Task: estimate the MACE-MPA-0 (machine-learned potential) result for HfZr3S8 (space group Cmmm) (remark: doubtful: it relaxed to a cell whose proportions differ from the given one's by over 8%).
Answer: lowest optical phonon at the zone centre (negative if imaginary) -110.2 cm⁻¹

Q: What does GGA-PBEsol give for BaGeO₆Zr₂ (space group Pmm2, orthorhombic)?
A: The lowest optical phonon at the zone centre (negative if imaginary) is -157.0 cm⁻¹, the mean electronic relative permittivity is 5.193 and the long-wavelength refractive index (mean over directions) is 2.279.

Task: estimate the RPBE result for perovskite potassium nickel trifluoride ((001)-plane biaxial strain: +1.6%) (remark: doubtful).
Answer: lowest optical phonon at the zone centre (negative if imaginary) 115.8 cm⁻¹

Task: estimate the PET-MAD-S 1.6 (machine-learned potential) result for ZnSnSb2 (space group I-42d) (+0.8% uniaxial strain along [001]).
Answer: lowest optical phonon at the zone centre (negative if imaginary) 57.55 cm⁻¹